1. InGaZnO$_4$ (amorphous, quench rate = 270 K/ps), nearest metal to an H on metal at interstitial H (charge -1): r²SCAN (remark: such values missed their lab check, which had only other elements; a learned potential made the glass; some sites include a lasting rearrangement of the glass; most sites probably have a lower form) size of the quadrupole coupling C_Q of ¹¹⁵In (mean over 6 sites where that is In) 318 MHz, size of the quadrupole coupling C_Q of ¹¹⁵In (lowest of 6 sites where that is In) 161 MHz, size of the quadrupole coupling C_Q of ¹¹⁵In (highest of 6 sites where that is In) 482 MHz, scatter (1σ) of the size of the quadrupole coupling C_Q of ¹¹⁵In (over 6 sites where that is In) 110 MHz